DFT results

We ran r2SCAN+rVV10 on an isolated Co adatom on Ru(0001) whose top layer contains Mn at a fraction of 1/4 (remark: not checked against measurements; the program warned about an electronic state; the added element's arrangement is assumed) and found that its hopping barrier along the easiest diffusion direction is 0.534 eV.
When B2H6/a-InGaZnO4 with 6.9 surface OH groups per nm² (molecularly adsorbed at 0.86 per nm²) is calculated with r2SCAN+rVV10 (remark: not checked against measurements; one small patch, and a learned potential made the glass; the surface is metastable, as it has a lower form; at best metastable, as a reacted form is lower in r2SCAN+rVV10), the adsorption energy, negative when adsorption is favourable is -0.44 eV.
We ran PBEsol (partly with r2SCAN force constants) + T-matrix and Boltzmann transport on B_{Si} in β-silicon nitride (charge state -1, free-carrier scattering neglected, defect concentration 1 × 10²⁰ cm⁻³, directionally averaged) (remark: the same calculation in r2SCAN missed its lab check on dopants that give free carriers; the defect's scattering is probably a little low; this method makes the pure crystal's conductivity far too high) and found that its lattice thermal conductivity κL at 200 K is 228 W/(m·K), its lattice thermal conductivity κL at 400 K is 96.2 W/(m·K) and its lattice thermal conductivity κL at 600 K is 60.1 W/(m·K).
When gas-phase AsHBr2 fragmenting into AsBr2 and atomic hydrogen is calculated with ωB97M-V//ωB97X-D3(BJ) (remark: not checked against measurements), the bond dissociation energy at 0 K is 2.73 eV.
When HCN/RhAl(110) with mixed Al/Rh termination is calculated with detailed balance with unit sticking on r2SCAN+rVV10//rev-vdW-DF2 (remark: the same calculation in rev-vdW-DF2 missed its lab check on binding energies), the log10(k_des/s⁻¹) at 200 °C is 0.5, the log10(k_des/s⁻¹) at 300 °C is 3.3 and the log10(k_des/s⁻¹) at 400 °C is 5.2.
We ran PBE0-D3(BJ) on the gas-phase reaction TaMe5 + NH3 → TaMe4(NH2) + CH4 (remark: not checked against measurements; the barrier from the reactants' complex may be much higher) and found that its one-step enthalpic barrier at 298 K, measured from the isolated reactants is 29.5 kJ/mol and its entropy change from separated reactants to the transition state of one step (298 K, 1 bar) is -162 J/(mol K).
When the Si-N cleavage reaction in the SiN_x wet etch by aqueous HCl (model cluster Si(OH)3-NH2) (associative reaction path, 1 M etchant as a preformed complex, 3 added explicit waters) is calculated with PBE0-D3(BJ)/SMD//B3LYP-D4 (remark: this method missed its lab check; ωB97M-V's Si-N barriers are far below those from measured etch rates), the Gibbs free energy of activation ΔG‡ at 25 °C for the greatest climb from the reactants or any previously reached minimum is 55.8 kJ/mol and the lg(k/s⁻¹) per bond from Eyring theory at 25 °C and c(preassociated etchant) = 1 mol/L is 3.0.
When an antipolar Pbca HfO2 (201) slab in vacuum (8 cation layers) (indices based on a 10.0 × 5.2 × 5.0 Å unit cell, bare surfaces) is calculated with r2SCAN+rVV10 (remark: not checked against measurements; the k-mesh can miss a band edge), the average bulk-based EA of the two surfaces is 1.63 eV.
We ran PBE0-D3(BJ) on the gas-phase reaction Mo(NtBu)2(NMe2)2 + H2O → Mo(NtBu)2(NMe2)(OH) + HNMe2 (remark: not checked against measurements; the barrier from the reactants' complex may be much higher) and found that its one-step enthalpic barrier at 298 K, measured from the isolated reactants is 9.3 kJ/mol and its entropy change from separated reactants to the transition state of one step (298 K, 1 bar) is -172 J/(mol K).
We ran LAK with a full core hole on r2SCAN geometries on an O atom (of a hydroxyl; neighbours Zn at 1.98 Å (which has 5 O), In at 2.06 Å (5 O); H at 0.985 Å; 0.98 Å from the defect) at interstitial H (charge +1; as a hydroxyl; nearest metals Zn at 2.5 Å, In at 2.5 Å, In at 2.6 Å, Ga at 2.7 Å and In at 3.1 Å) in amorphous In-Ga-Zn oxide (In:Ga:Zn = 2:1:1) (remark: such values missed their lab check; a learned potential made the glass) and found that its O K-edge NEXAFS onset shift referenced to the same atom without the defect is 1.87 eV and its change in oxygen K-edge X-ray absorption centroid energy from that of the same atom without the defect is 1.06 eV.
We ran DFT (r2SCAN) on an H atom (neighbours In at 1.87 Å (which has 5 O), In at 1.92 Å (4 O); nearest O at 2.61 and 2.65 Å) at interstitial H (charge -1; as H on metal; nearest metals In at 1.9 Å, In at 1.9 Å, Zn at 2.8 Å, Zn at 2.9 Å and In at 3.1 Å) in amorphous oxide of In and Zn in the atomic ratio 5:1 (remark: such values missed their lab check, which had only other elements; a learned potential made the glass; usually not the lowest form at this charge; includes a lasting rearrangement of the glass) and found that its ²H QCC (C_Q) is 0.071 MHz and its asymmetry parameter of the nuclear quadrupole interaction is 0.03.
We ran rev-vdW-DF2//r2SCAN+rVV10 on the reaction MoOCl4 → MoOCl3* + Cl* (dissociative adsorption) on unpassivated Cu(111) surface (0.88 nm² surface cell) (remark: not checked against measurements) and found that its reaction energy relative to the separated reactants is -2.18 eV and its reaction energy at the most stable site found, from separated reactants to product is -2.32 eV.
When a free-standing (110) film of 8 cation layers cut from polar orthorhombic (Pca21) Hf0.5Zr0.5O2 (polar axis c, Hf and Zr in alternate planes, with 2 × (O replaced by 2 F) on each face per 37 Å² cell) is calculated with r2SCAN+rVV10 (remark: not checked against measurements), the avg. bond length (cation layer no. 1 from the surface, top/bottom avg.) is 2.053 Å, the avg. bond length (cation layer no. 2 from the surface, top/bottom avg.) is 2.120 Å, the avg. bond length (cation layer no. 3 from the surface, top/bottom avg.) is 2.134 Å and the avg. bond length (cation layer no. 4 from the surface, top/bottom avg.) is 2.134 Å.
We ran ωB97M-V//ωB97X-D3(BJ) on the fragmentation of gas-phase SO(OH)2⁺ to OH⁺ and neutral SO(OH) (parent molecule: sulfurous acid) (remark: not checked against measurements) and found that its energy change on dissociation at 0 K is 5.79 eV.
When La3Cu4P4O2 (space group I4/mmm, tetragonal) (cell and coordinates from the r²SCAN meta-GGA) is calculated with r2SCAN+SOC, the Fermi velocity averaged over the Fermi surface is 4.83 ×10⁵ m/s.
We ran LAK on r2SCAN geometries on an O atom (bonded to 2 In and 2 Ga; 3.27 Å from the defect) at an O vacancy (charge 0; the missing O was bonded to 2 In and 2 Ga; nearest metals Ga at 1.5 Å, Ga at 1.7 Å, In at 2.3 Å, In at 2.4 Å and Ga at 3.4 Å) in In-Ga-Zn oxide (amorphous, 4:1:1 metal atomic ratio) (remark: such values missed their lab check; a learned potential made the glass; the structure isn't a minimum in HSE06) and found that its ¹⁷O NMR quadrupolar coupling parameter C_Q is 4.24 MHz.